First-principles data

r2SCAN+SOC gives Zr6MnSb2 (space group P-62m, hexagonal) an orbital moments (spins along c, Mn) of -0.003 μB and an orbital moments (spins along [210], Mn) of -0.007 μB.
DFT-r2SCAN predicts that the 197Au Mössbauer spectrum of Sc4AuCBi (space group Cmcm) has a quadrupole splitting (Au) of 3.96 mm/s, a field gradient Vzz (Au) of 36.4 ×10²¹ V/m² and a field gradient's asymmetry (Au) of 0.39.
r2SCAN with HSE06 band edges predicts that N on Al's site in Ca3Al2N4 (space group C2/c) has an emission width at 300 K (hole capture at charge -1) of 0.60 eV.
r2SCAN+SOC gives lead(II) oxide (space group Pnma, orthorhombic) a undoped Seebeck coefficient with scattering by density of states (900 K) of -1091 μV/K.